TiTl2RbBr6 [P-1] by r2SCAN+U+rVV10 -> effective density of states in the valence band at room temperature 7.3e+19 cm^-3, spacing between the uppermost valence band and the next one of like spin 0.94 eV, energy spacing ΔE between the α- and β-spin valence-band tops 0.94 eV
ZnGd6Si2S14 [P3] by r2SCAN -> effective density of states in the valence band at room temperature 1.6e+20 cm^-3, spacing between the uppermost valence band and the next one of like spin 0.00 eV, energy spacing ΔE between the α- and β-spin valence-band tops 0.01 eV
NpIn2I4Br2 [C2/m] by r2SCAN+rVV10 -> effective density of states in the valence band at room temperature 3.6e+19 cm^-3, spacing between the uppermost valence band and the next one of like spin 0.15 eV, energy spacing ΔE between the α- and β-spin valence-band tops 0.21 eV
MnNa2RbCl6 [P1] by r2SCAN+U+rVV10 -> effective density of states in the valence band at room temperature 3.1e+20 cm^-3, spacing between the uppermost valence band and the next one of like spin 0.43 eV, energy spacing ΔE between the α- and β-spin valence-band tops 0.44 eV
SrFe12O19 [P63/mmc] by r2SCAN+U -> effective density of states in the valence band at room temperature 1.7e+20 cm^-3, spacing between the uppermost valence band and the next one of like spin 0.00 eV, energy spacing ΔE between the α- and β-spin valence-band tops 0.30 eV
NH4VO(PO4)·H2O [P21] by r2SCAN+U+rVV10 -> effective density of states in the valence band at room temperature 1.6e+21 cm^-3, spacing between the uppermost valence band and the next one of like spin 0.00 eV, energy spacing ΔE between the α- and β-spin valence-band tops 1.42 eV
V3Zn2O8 [P63mc] by r2SCAN+U -> effective density of states in the valence band at room temperature 5.6e+20 cm^-3, spacing between the uppermost valence band and the next one of like spin 0.00 eV, energy spacing ΔE between the α- and β-spin valence-band tops 1.21 eV
Li2BiNpSe4 [P2/m] by r2SCAN -> effective density of states in the valence band at room temperature 5.1e+19 cm^-3, spacing between the uppermost valence band and the next one of like spin 0.17 eV, energy spacing ΔE between the α- and β-spin valence-band tops 1.25 eV
KSrMnBr5 [C2/c] by r2SCAN+U+rVV10 -> effective density of states in the valence band at room temperature 6.4e+19 cm^-3, spacing between the uppermost valence band and the next one of like spin 0.02 eV, energy spacing ΔE between the α- and β-spin valence-band tops 0.30 eV
MnF5 [P21] by r2SCAN+U+rVV10 -> effective density of states in the valence band at room temperature 4.6e+20 cm^-3, spacing between the uppermost valence band and the next one of like spin 0.00 eV, energy spacing ΔE between the α- and β-spin valence-band tops 0.55 eV
PaI2Br2 [Pbam] by r2SCAN+rVV10 -> effective density of states in the valence band at room temperature 9.8e+19 cm^-3, spacing between the uppermost valence band and the next one of like spin 0.00 eV, energy spacing ΔE between the α- and β-spin valence-band tops 2.15 eV
CrPdLi4O6 [C2] by r2SCAN -> effective density of states in the valence band at room temperature 5.9e+20 cm^-3, spacing between the uppermost valence band and the next one of like spin 0.04 eV, energy spacing ΔE between the α- and β-spin valence-band tops 0.56 eV
spinel Cr2HgS4 by r2SCAN -> effective density of states in the valence band at room temperature 6.3e+20 cm^-3, spacing between the uppermost valence band and the next one of like spin 0.00 eV, energy spacing ΔE between the α- and β-spin valence-band tops 0.08 eV
PuY2Cs3Te6 [C2/m] by r2SCAN+rVV10 -> effective density of states in the valence band at room temperature 8.7e+18 cm^-3, spacing between the uppermost valence band and the next one of like spin 0.11 eV, energy spacing ΔE between the α- and β-spin valence-band tops 0.44 eV
TaScNi2O6 [R3] by r2SCAN+U -> effective density of states in the valence band at room temperature 7.9e+20 cm^-3, spacing between the uppermost valence band and the next one of like spin 0.00 eV, energy spacing ΔE between the α- and β-spin valence-band tops 0.10 eV
VNiBr6 [P-31m] by r2SCAN+U+rVV10 -> effective density of states in the valence band at room temperature 8.3e+19 cm^-3, spacing between the uppermost valence band and the next one of like spin 0.00 eV, energy spacing ΔE between the α- and β-spin valence-band tops 0.03 eV
CaCrSiO5 [C2/c] by r2SCAN+U -> effective density of states in the valence band at room temperature 6.3e+19 cm^-3, spacing between the uppermost valence band and the next one of like spin 0.02 eV, energy spacing ΔE between the α- and β-spin valence-band tops 1.19 eV
NbGdBa2O6 [I4/m] by r2SCAN -> effective density of states in the valence band at room temperature 1.1e+20 cm^-3, spacing between the uppermost valence band and the next one of like spin 0.00 eV, energy spacing ΔE between the α- and β-spin valence-band tops 0.15 eV
Fe3CdCs2F12 [C2/m] by r2SCAN+U -> effective density of states in the valence band at room temperature 1.1e+21 cm^-3, spacing between the uppermost valence band and the next one of like spin 2.96 eV, energy spacing ΔE between the α- and β-spin valence-band tops 1.68 eV
VK2F6 [C2/m] by r2SCAN+U -> effective density of states in the valence band at room temperature 3.4e+20 cm^-3, spacing between the uppermost valence band and the next one of like spin 2.74 eV, energy spacing ΔE between the α- and β-spin valence-band tops 2.74 eV
PuNa2F8 [I4/mmm] by r2SCAN -> effective density of states in the valence band at room temperature 1.8e+21 cm^-3, spacing between the uppermost valence band and the next one of like spin 0.00 eV, energy spacing ΔE between the α- and β-spin valence-band tops 0.42 eV
TiGaNa2Cl6 [P1] by r2SCAN+U+rVV10 -> effective density of states in the valence band at room temperature 5.1e+19 cm^-3, spacing between the uppermost valence band and the next one of like spin 0.94 eV, energy spacing ΔE between the α- and β-spin valence-band tops 0.68 eV
C14H8CuN8 [Cc] by r2SCAN+rVV10 -> effective density of states in the valence band at room temperature 3e+20 cm^-3, spacing between the uppermost valence band and the next one of like spin 0.02 eV, energy spacing ΔE between the α- and β-spin valence-band tops 0.24 eV
VCoCsF6 [P-1] by r2SCAN+U -> effective density of states in the valence band at room temperature 1.9e+21 cm^-3, spacing between the uppermost valence band and the next one of like spin 0.02 eV, energy spacing ΔE between the α- and β-spin valence-band tops 0.00 eV